O2 adsorbed on Si-terminated Mo5Si3(110) by detailed balance with unit sticking on RPBE//rev-vdW-DF2 (remark: the same calculation in rev-vdW-DF2 missed its lab check on binding energies; some starts fell apart, so it may be short-lived) → log10 k_des(200 °C) in s⁻¹ -6.3, log10 k_des(300 °C) in s⁻¹ -2.3, log10 k_des(400 °C) in s⁻¹ 0.4
CH3CHNCH3 adsorbed on Si-terminated MnP-type RhSi(011) (axes b < a < c) by detailed balance with unit sticking on r2SCAN+rVV10//rev-vdW-DF2 (remark: the same calculation in rev-vdW-DF2 missed its lab check on binding energies) → log10 k_des(200 °C) in s⁻¹ -0.9, log10 k_des(300 °C) in s⁻¹ 2.2, log10 k_des(400 °C) in s⁻¹ 4.3
CH3CHO/Mo(110) adsorption system by detailed balance with unit sticking on optB88-vdW//rev-vdW-DF2 (remark: the same calculation in rev-vdW-DF2 missed its lab check on binding energies) → log10 k_des(200 °C) in s⁻¹ -4.2, log10 k_des(300 °C) in s⁻¹ -0.4, log10 k_des(400 °C) in s⁻¹ 2.3
Al(CH3)Br2(ads) on Al3Ti(110) with Al termination by detailed balance with unit sticking on r2SCAN+rVV10//rev-vdW-DF2 (remark: the same calculation in rev-vdW-DF2 missed its lab check on binding energies) → log10 k_des(200 °C) in s⁻¹ -3.1, log10 k_des(300 °C) in s⁻¹ 0.4, log10 k_des(400 °C) in s⁻¹ 2.8